First-principles data

PBEsol gives CsLi2Cl2I [P21/m] a Voigt–Reuss–Hill shear modulus of 3.38 GPa, a polycrystalline Young's modulus (Hill) of 8.95 GPa, a ν (Hill average) of 0.324, a longitudinal wave velocity of the polycrystalline aggregate of 2.038 km s⁻¹ and an isotropic aggregate VS of 1.041 km s⁻¹.

PET-OMAD-S (machine-learned potential) predicts that RbLaSe2 [P-3m1] has a Voigt–Reuss–Hill shear modulus of 12.38 GPa, a polycrystalline Young's modulus (Hill) of 32.71 GPa, an elastic constant C11 of 45.03 GPa, an elastic constant C12 of 26.88 GPa, an elastic constant C13 of 19.64 GPa and an elastic constant C33 of 51.78 GPa.

PET-OMAD-S (machine-learned potential) gives Sn6SeTe5 [C2/m] a Voigt–Reuss–Hill shear modulus of 21.43 GPa, a polycrystalline Young's modulus (Hill) of 55.79 GPa, a ν (Hill average) of 0.302, a longitudinal wave velocity of the polycrystalline aggregate of 3.393 km s⁻¹, an isotropic aggregate VS of 1.808 km s⁻¹ and a Debye temperature ΘD from the average sound velocity of 193.2 K.

PET-OMAD-S (machine-learned potential) gives CdHg2SeTe2 [I-4m2] a Voigt–Reuss–Hill shear modulus of 13.29 GPa, a polycrystalline Young's modulus (Hill) of 36.14 GPa, an elastic constant C11 of 66.75 GPa, an elastic constant C12 of 25.12 GPa, an elastic constant C13 of 37.92 GPa and an elastic constant C33 of 51.90 GPa.

MACE-MPA-0 (machine-learned potential) gives Au6As2O6SeS [R3] a Voigt–Reuss–Hill shear modulus of 6.80 GPa, a polycrystalline Young's modulus (Hill) of 18.82 GPa, an elastic constant C11 of 40.93 GPa, an elastic constant C12 of 27.40 GPa, an elastic constant C13 of 18.76 GPa and an elastic constant C33 of 34.09 GPa.

SevenNet-l3i5+D3(BJ) (machine-learned potential) predicts that BeZnIBr3 [P1] has a Voigt–Reuss–Hill shear modulus of 5.29 GPa, a polycrystalline Young's modulus (Hill) of 13.75 GPa, a highest zone-center phonon frequency of the computed cell of 485.7 cm^-1, an energy of mixing ΔE_mix (reference states: BeZnI4 and BeZnBr4, both in space group I222) of 3.517 meV atom⁻¹ and a ν (Hill average) of 0.301.

r²SCAN gives CaPdSb2O6 [R3] (remark: doubtful: this method may have relaxed the cell to another structure than the given one) a Voigt–Reuss–Hill shear modulus of 19.89 GPa, a polycrystalline Young's modulus (Hill) of 52.33 GPa, an elastic constant C11 of 121.7 GPa, an elastic constant C12 of 52.03 GPa and an elastic constant C13 of 20.71 GPa.

PBEsol gives AuCdGaTe3 [Cm] a Voigt–Reuss–Hill shear modulus of 16.96 GPa, a polycrystalline Young's modulus (Hill) of 45.61 GPa, a ν (Hill average) of 0.345, a longitudinal wave velocity of the polycrystalline aggregate of 3.251 km s⁻¹, an isotropic aggregate VS of 1.581 km s⁻¹ and a Debye temperature ΘD from the average sound velocity of 168.2 K.

MACE-MPA-0 (machine-learned potential) predicts that Ca2SnGeSe4 [P2/m] has a Voigt–Reuss–Hill shear modulus of 27.52 GPa, a polycrystalline Young's modulus (Hill) of 70.09 GPa, a ν (Hill average) of 0.274, a longitudinal wave velocity of the polycrystalline aggregate of 4.382 km s⁻¹, an isotropic aggregate VS of 2.446 km s⁻¹ and a Debye temperature ΘD from the average sound velocity of 271.9 K.

PET-OMAD-S+D3(BJ) (machine-learned potential) gives Ag2HgSnSe2S2 [C2] a Voigt–Reuss–Hill shear modulus of 11.76 GPa, a polycrystalline Young's modulus (Hill) of 32.93 GPa, a highest zone-center phonon frequency of the computed cell of 331.8 cm^-1, an energy of mixing ΔE_mix (reference states: Ag2HgSnS4 and Ag2HgSnSe4, both in space group I-42m) of -1.384 meV atom⁻¹, a ν (Hill average) of 0.400 and a longitudinal wave velocity of the polycrystalline aggregate of 3.318 km s⁻¹.

PBEsol predicts that Cd4MgSe2Te3 [R3m] has a Voigt–Reuss–Hill shear modulus of 14.03 GPa, a polycrystalline Young's modulus (Hill) of 38.01 GPa, an elastic constant C11 of 66.12 GPa, an elastic constant C12 of 33.63 GPa and an elastic constant C13 of 30.51 GPa.

MACE-MPA-0 (machine-learned potential) predicts that YInS2 [R-3m] has a Voigt–Reuss–Hill shear modulus of 21.78 GPa, a polycrystalline Young's modulus (Hill) of 54.12 GPa, an elastic constant C11 of 75.97 GPa, an elastic constant C12 of 15.20 GPa, an elastic constant C13 of 16.01 GPa and an elastic constant C33 of 69.40 GPa.

PET-MAD-S 1.6 (machine-learned potential) predicts that AgZrZn2 [P4/mmm] has a Voigt–Reuss–Hill shear modulus of 33.55 GPa, a polycrystalline Young's modulus (Hill) of 90.67 GPa, an elastic constant C11 of 120.9 GPa, an elastic constant C12 of 103.0 GPa, an elastic constant C13 of 83.40 GPa and an elastic constant C33 of 132.6 GPa.

r²SCAN predicts that Ba3Ag2Cd2As4 [P-3m1] has a Voigt–Reuss–Hill shear modulus of 31.09 GPa, a polycrystalline Young's modulus (Hill) of 77.37 GPa, an elastic constant C11 of 104.2 GPa, an elastic constant C12 of 32.94 GPa, an elastic constant C13 of 26.98 GPa and an elastic constant C33 of 77.47 GPa.

EAM (force field) gives CuAl4 [R-3m] a Voigt–Reuss–Hill shear modulus of 31.67 GPa, a polycrystalline Young's modulus (Hill) of 84.64 GPa, an elastic constant C11 of 143.8 GPa, an elastic constant C12 of 72.03 GPa, an elastic constant C13 of 60.39 GPa and an elastic constant C33 of 111.5 GPa.

PET-OMat-S (machine-learned potential) gives WMoSiGe3 [Amm2] a Voigt–Reuss–Hill shear modulus of 131.2 GPa, a polycrystalline Young's modulus (Hill) of 312.5 GPa, a ν (Hill average) of 0.191, a longitudinal wave velocity of the polycrystalline aggregate of 5.941 km s⁻¹, an isotropic aggregate VS of 3.670 km s⁻¹ and a Debye temperature ΘD from the average sound velocity of 489.3 K.